First-principles data

compound & space group & case & theory & remark & γ_surf [J/m²] \\
\hline
MnCo5Pt4 & C2/m & (510) facet & r²SCAN & - & 1.81 \\
Sr2NbO4 & I4/mmm & (102) surface & r2SCAN+rVV10 & - & 1.13 \\
KWO3 & P6_3/mmc & (10-10) facet & r2SCAN+rVV10 & - & 1.37 \\
Be4TeSe3 & P3m1 & (11-20) surface & r2SCAN+rVV10 & - & 0.50 \\
Ba2PbMoO6 & Cmc2_1 & (111) facet & r²SCAN & - & 0.33 \\
Zr8C5O4 & C2/m & (30-2) surface & r²SCAN & - & 1.46 \\
clathrate-I Ba4Pt3Si20 & - & (100) facet & r²SCAN & - & 1.05 \\
Sc2GeO5 & P-1 & (012) surface & r²SCAN & - & 1.29 \\
Al2Si2O7 & P-31m & (11-20) facet & r²SCAN & - & 1.65 \\
V5Mn2Ru & P4/mmm & (100) facet & r²SCAN & - & 2.68 \\
SrCu9Al4 & I4/mcm & (310) surface & r²SCAN & - & 1.49 \\
Ru3OsGeSi3 & P21 & (010) surface & r²SCAN & may be polar & 2.15 \\
Li2MgSiSe4 & I-4 & (101) facet & r²SCAN & - & 0.50 \\
V2WRe4Al & I4/mmm & (213) facet & r²SCAN & - & 3.58 \\
Pb19SnO20 & P4 & (101) facet & r²SCAN & - & 0.30 \\
Re2P & Pnma & (101) facet & r²SCAN & - & 2.10 \\